Q: What does r²SCAN give for RhMnAs (space group P-62m)?
A: The mean phonon frequency (Mn) is 145 cm-1, the mean phonon frequency (Rh) is 140 cm-1 and the mean phonon frequency (As) is 188 cm-1.

Q: What does r²SCAN give for beta-gallium oxide hydroxide (space group Pmn21)?
A: The mean phonon frequency (Ga) is 231 cm-1, the mean phonon frequency (O) is 487 cm-1 and the mean phonon frequency (H) is 1679 cm-1.

Task: estimate the r2SCAN+rVV10 result for AuGaSe2 (space group Cc).
Answer: mean phonon frequency (Au) 70 cm-1, mean phonon frequency (Ga) 170 cm-1 and mean phonon frequency (Se) 162 cm-1

Task: estimate the r²SCAN result for Mg3NF3 (space group Pm-3m).
Answer: mean phonon frequency (Mg) 326 cm-1, mean phonon frequency (N) 557 cm-1 and mean phonon frequency (F) 275 cm-1

Task: estimate the r²SCAN result for InMnAg2S4 (space group I-4).
Answer: mean phonon frequency (Ag) 74 cm-1, mean phonon frequency (Mn) 178 cm-1, mean phonon frequency (In) 116 cm-1 and mean phonon frequency (S) 234 cm-1

Task: estimate the r²SCAN result for Al14Mg3O24 (space group Cm).
Answer: mean phonon frequency (Mg) 373 cm-1, mean phonon frequency (Al) 440 cm-1 and mean phonon frequency (O) 525 cm-1

Q: What does r2SCAN+U give for quadruple perovskite Mn4Cu3CaO12 (space group Im-3)?
A: The mean phonon frequency (Ca) is 217 cm-1, the mean phonon frequency (Cu) is 222 cm-1, the mean phonon frequency (Mn) is 323 cm-1 and the mean phonon frequency (O) is 459 cm-1.

Q: What does r2SCAN+U give for sillenite-type VBi12O20?
A: The mean phonon frequency is 263 cm-1, the Debye temperature of the mean phonon frequency is 505 K, the widest phonon gap is 143 cm-1, the zero point energy is 49.0 meV/atom and the isochoric specific heat at 298 K is 0.241 J/(g K).

Q: What does r²SCAN give for MgAlB14 (space group Imma)?
A: The mean phonon frequency (Mg) is 179 cm-1, the mean phonon frequency (Al) is 326 cm-1 and the mean phonon frequency (B) is 682 cm-1.

Task: estimate the r²SCAN result for HfFe2Ge (space group Fm-3m).
Answer: mean phonon frequency (Fe) 243 cm-1, mean phonon frequency (Hf) 154 cm-1 and mean phonon frequency (Ge) 191 cm-1

Q: What does r2SCAN+U give for SnGeVO6 (space group P42nm)?
A: The mean phonon frequency (Sn) is 213 cm-1, the mean phonon frequency (Ge) is 266 cm-1, the mean phonon frequency (V) is 319 cm-1 and the mean phonon frequency (O) is 488 cm-1.

Q: What does r²SCAN give for CrAsTe (space group P213)?
A: The mean phonon frequency (Cr) is 213 cm-1, the mean phonon frequency (As) is 165 cm-1 and the mean phonon frequency (Te) is 126 cm-1.

Task: estimate the r²SCAN result for Ti3P-type Nb3Si (space group P42/n).
Answer: mean phonon frequency (Nb) 175 cm-1 and mean phonon frequency (Si) 351 cm-1

Q: What does r2SCAN+rVV10 give for Ga2InAg3Se6 (space group I-4)?
A: The mean phonon frequency (Ag) is 74 cm-1, the mean phonon frequency (In) is 123 cm-1, the mean phonon frequency (Ga) is 174 cm-1 and the mean phonon frequency (Se) is 153 cm-1.

Q: What does r²SCAN give for KSH (space group P21/m)?
A: The mean phonon frequency (K) is 105 cm-1, the mean phonon frequency (H) is 1102 cm-1 and the mean phonon frequency (S) is 143 cm-1.

Q: What does r2SCAN+U give for orthorhombic LuFeO3 (space group Pnma)?
A: The mean phonon frequency (Lu) is 126 cm-1, the mean phonon frequency (Fe) is 261 cm-1 and the mean phonon frequency (O) is 424 cm-1.